Compound & Symmetry & Case & Functional & Remark & Result \\
\hline
added Na atom in a-Sc2O3 & - & defect charge +1, ensemble average over cells & HSE06 on r2SCAN geometries & not checked against measurements; a learned potential made the glass; a lower path may be missing & Em (10 Å, from lowest-energy site) 1.98 eV \\
atomic C on the stepped Rh(211) surface & - & C coverage 1.4 atoms/nm², lowest-energy site & RPBE on rescaled rev-vdW-DF2 geometries & the same calculation in rev-vdW-DF2 missed its lab check on pure metals & adsorption energy of carbon with respect to gaseous CH4 less 2 H2 (negative values are exothermic) 1.23 eV \\
a-GaZnO (Ga:Zn = 1:2) & - & Ga atom (bonded to 5 O; 3.33 Å from the defect) at an O vacancy holding one H (charge -1; as H on metal; the missing O was bonded to 4 Zn; nearest metals Zn at 1.7 Å, Zn at 2.0 Å, Zn at 2.3 Å, Zn at 2.7 Å and Zn at 3.3 Å) & LAK on r2SCAN geometries & such values missed their lab check; a learned potential made the glass; it may ionize in a larger cell; metals trap two of the electrons, and in HSE06 such forms are almost never as stable as charge +1; includes a lasting rearrangement of the glass; the sign means little, as η is near 1 & ⁷¹Ga C_Q 24.6 MHz \\
the reaction acac* → CH3C(O)CHC(CH2)O* + H* on Al/Cu-terminated θ-CuAl2(101) & - & acac: acetylacetonate & optB88-vdW//rev-vdW-DF2 & not checked against measurements & energy change of the surface reaction, each species adsorbed on its own 0.16 eV \\
β-Si3N4(0001) with 6.0 F and 6.0 NH per nm² & - & Cl atom (bonded to Hf; one of 4 alike) of intact adsorbed HfCl4, coverage 0.67 per nm² & r2SCAN ΔSCF on r2SCAN+rVV10 geometries & not checked against measurements & Cl 2p3/2 binding energy shift relative to Cl bonded to Hf in gas-phase HfCl4 -1.42 eV; initial-state contribution to the Cl 2p3/2 core-level shift relative to Cl bonded to Hf in gas-phase HfCl4 -0.54 eV; final-state contribution to the Cl 2p3/2 core-level shift relative to Cl bonded to Hf in gas-phase HfCl4 -0.88 eV \\
4H-carborundum & - & defect pair of interstitial carbon and the hydrogen interstitial, spin magnetic moments of 0 and 1 μB in charge states +1 and 0, respectively & DD-r2SCAN + one-dimensional multiphonon theory with HSE06 coupling & depends on where the coupling is taken; such values missed their lab check badly, and real capture can be far faster & hole capture cross-section σp at 300 K via direct multiphonon emission, defect charge q = 0 before capture 2.3e-19 cm² \\
a-InGaZnO (In:Ga:Zn = 3:1:1) & - & O atom (bonded to 2 In and 1 Ga; to 3 In and 1 Ga without the defect; 2.47 Å from the defect) at an O vacancy holding two H (charge +2; as one H on metal and a hydroxyl; the missing O was bonded to 4 In; nearest metals In at 2.1 Å, In at 2.5 Å, In at 2.6 Å, In at 3.1 Å and In at 3.7 Å) & LAK on r2SCAN geometries & such values missed their lab check; a learned potential made the glass & ¹⁷O quadrupole coupling C_Q (eQV_zz/h) 4.62 MHz \\
isolated Na adatom on the bare GaN(10-10) surface & - & - & transition-state theory on rev-vdW-DF2 & the same calculation in r2SCAN+rVV10 missed its lab check on barriers; the prefactor is assumed, and may be tenfold off & single-path hopping rate in the second most favourable direction at 25 °C 0.060 s⁻¹; single-path hopping rate in the second most favourable direction at 100 °C 49 s⁻¹; single-path hopping rate in the second most favourable direction at 250 °C 110000 s⁻¹; single-path hopping rate in the second most favourable direction at 400 °C 8.7e+06 s⁻¹ \\
Ta5N6 & P63/mcm & cadmium interstitial & r²SCAN & not checked against measurements; the ideal crystal is unstable in this method & heat of solution of Cd from bulk cadmium 4.29 eV \\
CH3 adsorbate on a tetragonal MoSi2(112) slab with Si termination and a pre-existing Mo adlayer of 19.4 atoms nm⁻² & - & cell cross-section 1.24 nm^2 & rev-vdW-DF2 & the surface itself rearranges; the layer rearranges into a lower form than its reference & net Bader charge of the adsorbate -0.47 e; ΔΦ_ads 0.07 eV; highest harmonic vibrational frequency of the adsorbate 2998 cm^-1 \\
cluster of 2 In atoms on W(110) precovered with 0.5 ML of O at threefold sites in a (2×1) pattern & - & most stable cluster geometry obtained, surface reaction not included & r2SCAN+rVV10 & this method missed its lab check & energy gain per atom on clustering of isolated adatoms (positive if clustering is favourable) 0.07 eV; reaction energy for cluster(N) → cluster(N−1) + isolated adatom, all adsorbed 0.15 eV; mean adsorption energy per atom relative to free atoms (positive = exothermic) 2.82 eV \\
monoclinic hafnium(IV) oxide & - & defect pair of silicon replacing hafnium and tantalum replacing hafnium, ground-state structure at each charge state q & HSE06 & not checked against measurements & lowest principal value of the defect elastic dipole, q = -1, Fermi energy at the valence-band maximum (expansion positive) -5.7 eV; median eigenvalue of Pij for q = -1 and EF = Ev (positive = lattice expansion) 5.5 eV; highest elastic dipole principal value for the defect with charge -1, Fermi level at the top of the valence band (expansion positive) 9.1 eV \\